Computed values

Q: What does PBE0-D3(BJ) give for the gas-phase reaction Nb(NtBu)(NEt2)3 + H2 → Nb(NtBu)H(NEt2)2 + HNEt2 (remark: not checked against measurements)?
A: The reaction enthalpy at 298 K is 73.4 kJ/mol and the reaction entropy at 298 K and 1 bar is 68 J/(mol K).